- amorphous InGaZnO4 (cooled at 3 K/ps), O atom (bonded to 3 In and 1 Ga; 3.76 Å from the defect) at an O vacancy (charge 0; the missing O was bonded to 2 In and 1 Ga; nearest metals Ga at 1.5 Å, In at 1.8 Å, In at 2.4 Å, Zn at 3.2 Å and Zn at 3.2 Å): DFT-r2SCAN (remark: such values missed their lab check; a learned potential made the glass) ¹⁷O quadrupolar coupling constant C_Q -2.50 MHz, quadrupolar asymmetry 0.31